Formula  Symmetry  System  Theory  Remark  Formation energy [eV]
ZrWS3Se  P3m1, trigonal  neutral W-site vacancy, 24-atom cell, from the pure elements  rev-vdW-DF2  -  5.46
PdNiSi2  Pmn21, orthorhombic  neutral Si-site vacancy (site 1 of 2), 32-atom cell, from the pure elements  SevenNet-l3i5 (machine-learned potential)  -  0.94
kesterite Cu2ZnGeSe4  -  neutral Ge-site vacancy, 32-atom cell, from the pure elements  LDA  -  2.28
Sb2S3  R-3m, rhombohedral  neutral Sb-site vacancy, under -0.5% of biaxial strain in the (0001) plane, 35-atom cell, Sb-rich  PET-OMat-S+D3(BJ) (machine-learned potential)  -  1.32
Ta2WMoS8  Pmm2, orthorhombic  neutral Ta-site vacancy (site 1 of 2), 24-atom cell, from the pure elements  r2SCAN+D3(BJ)  -  6.62
CdZnS2  R3m, rhombohedral  neutral Cd interstitial, 28-atom cell, from the pure elements  PET-MAD-S 1.6 (machine-learned potential)  -  2.80
NbW3S4Se4  P3m1, trigonal  neutral W-site vacancy (site 2 of 3), 36-atom cell, from the pure elements  MACE-MPA-0 (machine-learned potential)  doubtful: it includes the strain energy of another functional's geometry  3.52
Mg3Zn2O5  I4/mmm  neutral Zn vacancy, 50-atom cell, from the pure elements  r2SCAN  -  4.80
Pt5InAs  P4/mmm, tetragonal  neutral Pt antisite on the As site, 28-atom cell, from the pure elements  vdW-DF-cx  doubtful: it includes the strain energy of another functional's geometry  1.93
Al4Sb3P  P-43m, cubic  neutral Sb interstitial, 32-atom cell, from the pure elements  PBE  doubtful: it includes the strain energy of another functional's geometry  3.50
MoVS4  P-6m2  neutral V vacancy, 24-atom cell, from the pure elements  LDA  doubtful: it includes the strain energy of another functional's geometry  5.39
LiMnAs  P4/nmm, tetragonal  neutral Mn-site vacancy, 24-atom cell, from the pure elements  PET-OMat-S (machine-learned potential)  -  0.54